Computed values

crystal  space group  case  functional  remark  result
rhombohedral Cu<sub>3</sub>TaSeS<sub>3</sub>  R3m, No. 160  -  r2SCAN  -  hole mass (harmonic mean over directions) 0.757 m_e; energy of mixing from Cu3TaS4 and Cu3TaSe4 in the P-43m structure -2.563 meV/atom
HfZrCl8  P2  -  PBE+D3(BJ)  doubtful  hole mass (harmonic mean over directions) 2.056 m_e
hexagonal CsTlMg<sub>2</sub>Cl<sub>6</sub>  P-6m2, No. 187  -  PBEsol  -  hole mass (harmonic mean over directions) 1.652 m_e
La3YAl4O12  Im-3m  -  mBJ  doubtful  hole mass (harmonic mean over directions) 0.999 m_e
Zn2Ge2As3P  C2  -  r2SCAN  -  hole mass (harmonic mean over directions) 0.136 m_e; energy of mixing from ZnGeAs2 and ZnGeP2 in the I-42d structure 3.402 meV/atom
rhombohedral Li<sub>2</sub>TaNbO<sub>6</sub>  R-3, No. 148  -  PBE  -  hole mass (harmonic mean over directions) 1.881 m_e; shear modulus (Hill average) 98.74 GPa; Young's modulus (Hill average) 240.7 GPa; elastic constant C11 263.9 GPa; elastic constant C12 49.29 GPa
CsSrBr2Cl  Pm  -  PBEsol  -  hole mass (harmonic mean over directions) 1.773 m_e; shear modulus (Hill average) 6.56 GPa; Young's modulus (Hill average) 17.47 GPa; highest zone-centre vibration of the computed cell 239.7 cm⁻¹; Poisson's ratio (Hill average) 0.332; longitudinal speed of sound in a polycrystal 2.727 km/s
monoclinic GaBAl<sub>2</sub>N<sub>4</sub>  Pm, No. 6  -  LDA  -  hole mass (harmonic mean over directions) 0.691 m_e
triclinic Si<sub>5</sub>C<sub>7</sub>  P1, No. 1  -  GFN1-xTB (tight binding)  doubtful: the gap is so narrow that the bands may be inverted  hole mass (harmonic mean over directions) 0.656 m_e
rhombohedral Mg<sub>2</sub>Zn<sub>3</sub>S<sub>3</sub>Se<sub>2</sub>  R3m, No. 160  -  PW91  -  hole mass (harmonic mean over directions) 0.438 m_e
orthorhombic CsKBa<sub>4</sub>As<sub>2</sub>Br<sub>4</sub>  Imm2, No. 44  -  RPBE+D3  doubtful  hole mass (harmonic mean over directions) 2.283 m_e
Zr<sub>8</sub>N<sub>8</sub>Cl<sub>6</sub>IBr  -  nanosheet  r2SCAN  -  hole mass (harmonic mean over directions) 0.502 m_e; energy of mixing from Zr4N4Cl3Br and Zr4N4Cl3I as such sheets 0.153 meV/atom
Li2TaNbN4  C2/m  -  WC  doubtful  hole mass (harmonic mean over directions) 0.777 m_e
rhombohedral BiSbTeSe<sub>2</sub>  R3m, No. 160  -  PBE+D3(BJ)  -  hole mass (harmonic mean over directions) 0.173 m_e; shear modulus (Hill average) 25.13 GPa; Young's modulus (Hill average) 62.45 GPa; elastic constant C11 87.40 GPa; elastic constant C12 22.55 GPa; elastic constant C13 26.73 GPa
monoclinic K<sub>4</sub>Na<sub>4</sub>SiGe<sub>3</sub>As<sub>8</sub>  C2, No. 5  -  LDA  -  hole mass (harmonic mean over directions) 1.343 m_e
BN  P-6m2  sheet, 1 layer  non-SCC DFTB+LJ (tight binding)  -  hole mass (harmonic mean over directions) 0.650 m_e